Simulation summary

A Zr substitutional on Nb in cubic Nb4LaLi3O12 [Im-3, No. 204] (1-in-8 replacement) was studied in BEEF-vdW (remark: doubtful: it includes the strain energy of another functional's geometry), where its energy of substitution equals -2.16 eV.